At the r2SCAN+D3(BJ) level, the (11-20) surface of strontium copper selenide (SrCu2Se2) in P-3m1, trigonal (6.2 Å slab) shows a surface energy σ of 0.64 J m-2.
According to SG4, intermetallic Nb3WMo2(0 0 1) surface in Imma, orthorhombic (6.8 Å slab) (remark: doubtful: it includes the strain energy of another functional's geometry) has a surface energy σ of 3.14 J m-2.
At the vdW-DF2 level, the (1 1 0) surface of barium lanthanum sulfide (Ba3LaS4) in P2/c, monoclinic (11.1 Å slab) (remark: doubtful: it includes the strain energy of another functional's geometry) shows a surface energy σ of 0.71 J m-2.
According to optB88-vdW, the (0 0 1) surface of rubidium thallium gold iodide (RbTlAu2I4) in I222, orthorhombic (4.3 Å slab) (remark: doubtful: it includes the strain energy of another functional's geometry) has a surface energy σ of 0.22 J m-2.
At the HSE06 level, the (101) surface of AgAl3 in P4/nmm (11.3 Å film) (remark: doubtful: it includes the strain energy of another functional's geometry) shows a surface energy σ of 0.90 J m-2.
According to r2SCAN+SOC, intermetallic SrZn2In(11-20) surface in R3m, rhombohedral (6.6 Å slab) has a surface energy σ of 0.73 J m-2.
According to r2SCAN, the (0 1 0) surface of nickel cobalt selenide (NiCo2Se4) in C2/m, monoclinic (3.5 Å slab) (remark: doubtful: it includes the strain energy of another functional's geometry) has a surface energy σ of 0.41 J m-2.
At the r2SCAN+rVV10+SOC level, the (11-20) surface of ZnInF6 in R-3 (10.5 Å film) (remark: doubtful: it includes the strain energy of another functional's geometry) shows a surface energy σ of 0.71 J m-2.
According to PBEsol, the (100) surface of PdAg2F5 in C2/c (10.0 Å film) (remark: doubtful) has a surface energy σ of 0.17 J m-2.
According to optB88-vdW, the (100) surface of BaAg2Bi2 in P4/nmm (7.4 Å film) (remark: doubtful: it includes the strain energy of another functional's geometry) has a surface energy σ of 0.58 J m-2.
According to r2SCAN, the (1 0 0) surface of cesium uranium oxide (Cs2UO4) in I4/mmm, tetragonal (6.5 Å slab) has a surface energy σ of 0.55 J m-2.
According to SevenNet-0 (machine-learned potential), the (110) surface of Co2C in Pnnm (9.1 Å film) has a surface energy σ of 1.56 J m-2.